With LAK on r2SCAN geometries, we obtain for an O atom (bonded to 3 In and 1 Zn; to 3 In without the defect; 3.39 Å from the defect) at interstitial H (charge +1; as a hydroxyl; nearest metals In at 2.6 Å, Ga at 2.7 Å, In at 2.7 Å, In at 2.8 Å and In at 2.8 Å) in non-crystalline In–Ga–Zn oxide with [In]:[Ga]:[Zn] = 3:1:1 (remark: such values missed their lab check; a learned potential made the glass) a ¹⁷O quadrupole coupling constant (C_Q) of -2.54 MHz.
Calculations on a La-on-Al substitution paired with a Zr-on-Al substitution in alpha-Al₂O₃ (R3̄c) (charge +2, spin 1/2, about C1 symmetry, nucleus: Al with 6 O at 1.77 to 2.24 Å, 2.24 Å from the atom with the most spin) with HSE06 hybrid DFT yield a ²⁷Al nuclear quadrupole coupling constant (NQCC) of -8.19 MHz, an asymmetry parameter η of 0.77, a local spin population from Voronoi analysis of -0.006 electrons, a net s-electron spin within the atom's projector augmented-wave sphere of -0.002 electrons, a p-projected spin magnetization within the atom's PAW sphere of -0.004 electrons and a Nd↑ − Nd↓ in the atom's PAW sphere of -0.001 electrons.
With HISS, we obtain for interstitial H in amorphous SnO2 (mean over sites) (remark: a learned potential made the glass; not checked against measurements) a level depth EC − ε(+1/-1) with charge -1 limited to the hydride form of -1.19 eV.
Calculations on an In atom (bonded to 5 O; 3.71 Å from the defect) at interstitial H (charge -1; as a hydroxyl; nearest metals In at 2.8 Å, In at 2.9 Å, Ga at 2.9 Å, In at 3.0 Å and In at 3.1 Å) in a-InGaO (In:Ga = 2:1) with LAK on r2SCAN geometries (remark: such values missed their lab check, which had only other elements; a learned potential made the glass; metals trap two of the electrons, and in HSE06 such forms are almost never as stable as charge +1; includes a lasting rearrangement of the glass) yield a C_Q (e²qQ/h) of ¹¹⁵In of 185 MHz.
Calculations on the transition state of the gas-phase ligand exchange MoO2(acac)2 + SiH3N(CH3)2 → MoO2(N(CH3)2)(acac) + SiH3OC(CH3)(CHC(CH3)(O)) (singlet path, step 2 of 2; acac: acetylacetonate) with ωB97X-D3(BJ) yield an imaginary frequency magnitude of 108 cm⁻¹ and a Hirshfeld charge of the first reactant fragment of 0.04 e.
With HSE06-D3(BJ)//r2SCAN+rVV10, we obtain for the reaction Cu(CF3COO)* + Cl* + CF3COOH(g) → Cu(CF3COO)2* + HCl(g) at a top Cu atom (originally bonded to 4 Cl) on CuCl2(001) (1.67 nm² cell) (remark: not checked against measurements; a lower magnetic state may exist) a ΔE_uptake of the ligand of 0.65 eV.
With PBEsol on HSE06 geometries, we obtain for an In-on-Hf substitution paired with an In-on-Hf substitution in baddeleyite-type HfO₂ (charge -1, spin 1/2, about C1 symmetry, nucleus: Hf with 7 O at 2.04 to 2.22 Å, 2.12 Å from the atom with the most spin) (remark: this charge is never the stable one; the isotropic part lacks core polarization) a ¹⁷⁷Hf isotropic hyperfine parameter a_iso of -14.5 MHz and a dipolar ¹⁷⁷Hf hyperfine coupling constant T (A∥ = a_iso + 2T) of -0.38 MHz.
With r2SCAN meta-GGA, we obtain for He at an interstitial site in Ti (P6₃/mmc) (p(He) = 1 bar, compound formation neglected) (remark: not checked against measurements) a log10 of the helium solubility (atoms per host atom) at 100 °C of -45.6, a log10 of the helium solubility (atoms per host atom) at 400 °C of -28.0 and a log10 of the helium solubility (atoms per host atom) at 800 °C of -19.8.
Calculations on a Mn-on-Al substitution in rhombohedral perovskite LaAlO₃ with HSE06 hybrid DFT (remark: this charge state isn't settled) yield a d_min(Mn–O), q = +4 of 1.88 Å, a Mn off-site displacement, q = +4 of 0.00 Å, a d_min(Mn–O), q = +1 of 1.88 Å, a Mn off-site displacement, q = +1 of 0.00 Å, a d_min(Mn–O), q = 0 of 1.88 Å and a Mn off-site displacement, q = 0 of 0.00 Å.
With ωB97X-D3(BJ), we obtain for the gas-phase abstraction Ru(CH2CHCHCH2)(PhEt) + Br → Ru(cyclo[C(CH₂CH₂)CHCHCHCHCH])(CH₂CHCHCH₂) + HBr (PhEt: ethylbenzene) a bond length r(C–H) (reactant 1, reacting bond) of 1.10 Å, a Mayer bond order of the reacting C-H bond in the first reactant of 0.97, a net charge on the Ru atom in reactant 1 by Hirshfeld partitioning of 0.32 e and a Hirshfeld (stockholder) charge on the carbon atom at the site of reaction in the first reactant of -0.12 e.
With r2SCAN+rVV10 with PBEsol's Born charges and ε∞, we obtain for a periodically repeated stack of (100)-oriented TiO₂ and ZrO₂ layers on a common anatase lattice (3 and 1 cation planes in turn, stress-free, space group P21/m, the ideal anatase cell's axes, single domain at 0 K and fixed strain) (remark: this method missed its lab check) an avg. static dielectric constant κ of 53.4, an ε⊥(ω = 0) normal to the layers of 71.7, an εs along a of 71.9, a zero-frequency dielectric constant for E ∥ b of 61.1 and a static permittivity parallel to the c axis of 27.2.
With r2SCAN+rVV10, we obtain for the reaction Hf(HCOO)* + F* + HCOOH(g) → Hf(HCOO)2* + HF(g) at a top Hf atom (originally bonded to 6 F) on amorphous form of HfOF₂ (1.39 nm² slab cell) (remark: not checked against measurements; a state may be metastable; one site of one small amorphous model) a ΔE_uptake of the ligand of -0.49 eV.
Calculations on the band of the symmetric C-H stretch of CH3 bonded to C (the lower in wavenumber of 2 such; one mode per cell) at the reacting site after the step ZnEt2 → ZnEt* + Et* on bare Rh(111) (1.0 nm² cell) with rev-vdW-DF2 (remark: not checked against measurements; the product may have lower forms) yield an infrared intensity I⊥ (per cell, field perpendicular to the surface plane) of 0.0 km/mol.
Calculations on a P-on-O substitution in β-Ga₂O₃ (on O bonded to 3 Ga at 1.91 Å on average, magnetization 0 μB per cell at charge +1 and 1 μB per cell at charge 0, not the lowest-energy form at charge +1) with HSE06 hybrid DFT (remark: a lower electronic state was found; one charge is never the lowest (negative U); from an extrapolated curve; such values missed their lab check) yield a reorganisation energy λ for q = 0, starting at the q = +1 equilibrium geometry of 2.23 eV.
Calculations on vacant O site in amorphous In–W–Zn oxide (In:W:Zn = 3:1:2) (Fermi level at the conduction band edge, relative to ½O₂) with r2SCAN meta-GGA (remark: a learned potential made the glass; not checked against measurements; single trapped electrons weren't searched, and may be lower in hybrids) yield a standard deviation of the formation energy over sites, charge state +2 of 0.48 eV.
Calculations on one Si atom on free-standing monolayer h-BN with a six-atom hole (one ring) with r2SCAN+rVV10 (remark: r2SCAN+rVV10 missed the one such barrier measured; the atom falls into the opening, which then holds it; leaving the opening costs more) yield a permeation barrier across the sheet relative to the landing site of 0.00 eV.